Simulation summary

formula; symmetry; case; theory; result
CdGa4P4S; R3m, #160; N-on-S substitution (N_S), in the growth that favours it most; r2SCAN with HSE06 band edges; formation energy with Fermi level in mid gap 1.19 eV
CaLu2O4; Pnma; Pm on Ca's site; r2SCAN with HSE06 band edges; "unpaired electrons outside 4f shells (charge +1) 0.00; unpaired electrons outside 4f shells (charge 0) 1; unpaired electrons outside 4f shells (charge -1) 0.00"
ThRhSb(111) surface; F-43m, #216; top layer Sb, then Rh and, on the other side, top layer Th, then Rh; r2SCAN+rVV10; "mean surface energy 1.86 J/m²; mean tensile surface stress averaged over directions 1.5 N/m"
W2SeS3; Pm; Nb on W's site, site 1a at 0 0 0; DD-RSH-CAM; "transition level above valence band (0/-1) 0.10 eV; transition level below conduction band (0/-1) 1.47 eV"
InAl3As4; P-43m; O on As's site; r2SCAN with HSE06 band edges; "zero phonon line (hole capture at charge 0) 1.20 eV; relaxation energy (hole capture at charge 0) 0.76 eV; mean phonon energy (hole capture at charge 0) 22 meV; lower bound on the Huang Rhys factor (hole capture at charge 0) 34.5; classical barrier to nonradiative capture (hole capture at charge 0) 0.06 eV"
GdNi3(01-12) surface; R-3m, #166; top layer 3 Ni, then Gd; DFT-r2SCAN; "moment within spheres of topmost atoms (Ni) 0.48 μB; moment within spheres of topmost atoms (Gd) 7.21 μB"
3R-WSe2; R3m; Nb on W's site; DFT-HSE06; "transition level above valence band (0/-1) 0.09 eV; transition level below conduction band (0/-1) 1.45 eV"
Ag2HgSnTeSe3; Cm; (110) surface, ending in half a plane of Hg over Te and, on the other side, ending in half a plane of Hg over Se; r2SCAN+rVV10; "mean surface energy 0.36 J/m²; mean tensile surface stress averaged over directions 0.2 N/m"
Ni31Si12(10-11) surface; P321, #150; top layer a half-occupied layer of Ni, then Ni and, on the other side, top layer a half-occupied layer of Ni, then NiSi; DFT-r2SCAN; "mean surface energy 2.29 J/m²; mean tensile surface stress averaged over directions 2.4 N/m"
SrCuSF(101) surface; P4/nmm, #129; top layer Sr, then CuF; DFT-r2SCAN; surface energy 0.73 J/m2
Sr3Si2As4; C2/c; Se on As's site, site 8f at 0.24 0.43 0.25; DD-RSH-CAM; "transition level above valence band (+1/0) 1.56 eV; transition level below conduction band (+1/0) 0.03 eV"
Ta3TeI3Br4; P3m1, #156; -; r2SCAN+rVV10; "energy above hull 14 meV/atom; cohesive energy 4.21 eV/atom; density 7.05 g/cm³; formation energy with spin-orbit coupling -0.767 eV/atom"
Rb2Gd4Cu4S9(001) surface; C2/m, #12; top layer S, then Gd, from the bulk band edges; DFT-HSE06; electron affinity 3.77 eV
Nb7Se12; C2/m; (001) surface, ending in 3 Se over 3 Nb, 3 Se and Nb; r2SCAN+rVV10; surface energy 0.21 J/m2
CdZnSe2(10-12) surface; P3m1, #156; top layer a half-occupied layer of Se, then CdSe, from the bulk band edges; DFT-HSE06; ionization energy 6.47 eV
Ca2Au2Pb; P4/mbm; (100) surface, ending in Au over Ca; DFT-r2SCAN; work function 3.56 eV
Na2O2; P-62m; (11-20) surface, ending in 2 Na over Na and 6 O, from the bulk band edges; DFT-HSE06; ionization energy 3.48 eV
BiSb3Te6; R-3m, #166; -; r2SCAN+rVV10; "energy above hull 0.0 meV/atom; cohesive energy 2.76 eV/atom; density 6.66 g/cm³; formation energy with spin-orbit coupling -0.142 eV/atom"
Zn0.514Cd0.486Te; F-43m, #216; disordered solid solution; r2SCAN+rVV10; formation energy -0.52 eV/atom
ilmenite-type ZnSiO3; R-3; (0001) surface, ending in Zn over 3 O; DFT-r2SCAN; surface energy 0.69 J/m2
Li2CdSiO4; Pmn21; (110) surface, ending in Cd over O, from the bulk band edges; DFT-r2SCAN; electron affinity 2.36 eV
C12H10MgO5S(11-1) surface; C2/c, #15; top layer H (out of CH3), then H, a half-occupied layer of H, C, O, CO, CH2 (out of CH3) and MgH3, from the bulk band edges; r2SCAN+rVV10; ionization energy 5.19 eV
HfTi7N8(111) surface; Fm-3m, #225; top layer a half-occupied layer of Ti, then 4 N; DFT-r2SCAN; "mean surface energy 3.21 J/m²; mean tensile surface stress averaged over directions -0.6 N/m"
hexagonal gallium(III) sulfide; -; O-on-S substitution (O_S), site 6a at 0.01 0.67 0.71; r2SCAN with HSE06 band edges; "transition level above valence band (+1/0) 0.19 eV; transition level below conduction band (+1/0) 2.74 eV"